First-principles data

DFT-PBEsol run on otherwise H-terminated Si(110), band of the Si-Cl stretch of Cl bonded to Si (mixed with the motion of the slab's own bonds; one mode per cell) at the reacting site after the step SiH3Cl(g) → SiH3* + Cl* (at two bonded surface atoms (bare Si and bare Si)), simulation cell of 1.3 nm² (remark: not checked against measurements; the product may have lower forms; rough, from few k-points) finished: infrared intensity (per cell, summed over both in-plane directions) = 12 km/mol
r²SCAN+rVV10 run on bare α-quartz SiO2(0001), closed by siloxane bridges, band of the rock of CH3 bonded to C (mixed with the N-C stretch of CH3 bonded to N; C-C stretch of CH3 bonded to C; the 2nd highest in wavenumber of 4 such; one mode per cell) at the reacting site after the step Hf(NEtMe)4 → Hf(NEtMe)3* + NEtMe*, simulation cell of 1.4 nm² (remark: not checked against measurements; the product may have lower forms) finished: infrared intensity (per cell, field normal to the surface) = 16 km/mol